RuRhZnSi [F-43m] was studied in r2SCAN, where its interband ε2 (0.5 eV) equals 21, its interband ε2 (0.75 eV) equals 13, its interband ε2 (1 eV) equals 10, its interband ε2 (1.25 eV) equals 9.6, its interband ε2 (1.5 eV) equals 9.0 and its interband ε2 (2 eV) equals 12.
Within r2SCAN, CaScNi2As2 [P6_3/mmc] is found to have an interband ε2 (3 eV) of 12 and an interband ε2 (5 eV) of 8.7.
Within r2SCAN, ZrRu3B2 [P6/mmm] is found to have an interband ε2 (0.5 eV) of 34, an interband ε2 (0.75 eV) of 26, an interband ε2 (1 eV) of 28, an interband ε2 (1.25 eV) of 29, an interband ε2 (1.5 eV) of 28 and an interband ε2 (2 eV) of 17.
Within r2SCAN, HfNbMo14 [Cmmm] is found to have an interband ε2 (0.5 eV) of 54, an interband ε2 (0.75 eV) of 34, an interband ε2 (1 eV) of 34, an interband ε2 (1.25 eV) of 37, an interband ε2 (1.5 eV) of 34 and an interband ε2 (2 eV) of 29.
Within r2SCAN, Pt3GeSi2 [P2_1/m] is found to have an interband ε2 (3 eV) of 16 and an interband ε2 (5 eV) of 10.
Co5B2P [I4/mcm] was studied in r2SCAN, where its interband ε2 (0.5 eV) equals 51, its interband ε2 (0.75 eV) equals 46, its interband ε2 (1 eV) equals 43, its interband ε2 (1.25 eV) equals 33, its interband ε2 (1.5 eV) equals 27 and its interband ε2 (2 eV) equals 20.
Within r2SCAN, Ni4Be3Si [R-3m] is found to have an interband ε2 (3 eV) of 7.4 and an interband ε2 (5 eV) of 10.
Within r2SCAN, Sr2Zn5Ga [Cmcm] is found to have an interband ε2 (0.5 eV) of 105, an interband ε2 (0.75 eV) of 62, an interband ε2 (1 eV) of 47, an interband ε2 (1.25 eV) of 28, an interband ε2 (1.5 eV) of 19 and an interband ε2 (2 eV) of 17.
Within r2SCAN+rVV10, Y5Ge2Sb2 [Cmce] is found to have an interband ε2 (0.5 eV) of 27, an interband ε2 (0.75 eV) of 17, an interband ε2 (1 eV) of 18, an interband ε2 (1.25 eV) of 12, an interband ε2 (1.5 eV) of 13 and an interband ε2 (2 eV) of 16.
Within r2SCAN, antiperovskite La3AlC is found to have an interband ε2 (3 eV) of 9.5 and an interband ε2 (5 eV) of 7.5.
Y4GeS3 [I4/mmm] was studied in r2SCAN, where its interband ε2 (0.5 eV) equals 15, its interband ε2 (0.75 eV) equals 7.5, its interband ε2 (1 eV) equals 4.6, its interband ε2 (1.25 eV) equals 2.4, its interband ε2 (1.5 eV) equals 3.4 and its interband ε2 (2 eV) equals 5.0.
MgRh4Sn3 [I4/mmm] was studied in r2SCAN, where its interband ε2 (3 eV) equals 11 and its interband ε2 (5 eV) equals 7.6.
Within r2SCAN, MgNbNi2 [P4/mmm] is found to have an interband ε2 (3 eV) of 16 and an interband ε2 (5 eV) of 11.
Mg2Pd9Bi [P4/mmm] was studied in r2SCAN, where its interband ε2 (3 eV) equals 12 and its interband ε2 (5 eV) equals 5.3.
Within r2SCAN, Sr2RuPtIn4 [Amm2] is found to have an interband ε2 (3 eV) of 11 and an interband ε2 (5 eV) of 4.8.
Within r2SCAN, LaAgAu4Ga2 [R-3m] is found to have an interband ε2 (3 eV) of 7.9 and an interband ε2 (5 eV) of 6.2.
Within r2SCAN, NbPt6Cu5 [Cmmm] is found to have an interband ε2 (0.5 eV) of 77, an interband ε2 (0.75 eV) of 48, an interband ε2 (1 eV) of 42, an interband ε2 (1.25 eV) of 38, an interband ε2 (1.5 eV) of 36 and an interband ε2 (2 eV) of 29.
Within r2SCAN, Y2Zn5Ga3 [P-4m2] is found to have an interband ε2 (0.5 eV) of 41, an interband ε2 (0.75 eV) of 30, an interband ε2 (1 eV) of 21, an interband ε2 (1.25 eV) of 28, an interband ε2 (1.5 eV) of 25 and an interband ε2 (2 eV) of 21.
Sr2Pd3GaAl4 [P-4m2] was studied in r2SCAN, where its interband ε2 (3 eV) equals 4.8 and its interband ε2 (5 eV) equals 5.0.
ScZrZn6 [Amm2] was studied in r2SCAN, where its interband ε2 (0.5 eV) equals 91, its interband ε2 (0.75 eV) equals 62, its interband ε2 (1 eV) equals 52, its interband ε2 (1.25 eV) equals 28, its interband ε2 (1.5 eV) equals 23 and its interband ε2 (2 eV) equals 16.
Within r2SCAN, NiCu4Au2 [I4/mmm] is found to have an interband ε2 (0.5 eV) of 95, an interband ε2 (0.75 eV) of 45, an interband ε2 (1 eV) of 22, an interband ε2 (1.25 eV) of 17, an interband ε2 (1.5 eV) of 18 and an interband ε2 (2 eV) of 20.
Within r2SCAN, Heusler Co2MnSb is found to have an interband ε2 (3 eV) of 29 and an interband ε2 (5 eV) of 5.7.
Sc10Ge3Si3 [P-62m] was studied in r2SCAN, where its interband ε2 (0.5 eV) equals 26, its interband ε2 (0.75 eV) equals 20, its interband ε2 (1 eV) equals 21, its interband ε2 (1.25 eV) equals 19, its interband ε2 (1.5 eV) equals 24 and its interband ε2 (2 eV) equals 20.
Within r2SCAN, Sc3TiPt12 [P4/mmm] is found to have an interband ε2 (0.5 eV) of 21, an interband ε2 (0.75 eV) of 24, an interband ε2 (1 eV) of 23, an interband ε2 (1.25 eV) of 27, an interband ε2 (1.5 eV) of 31 and an interband ε2 (2 eV) of 32.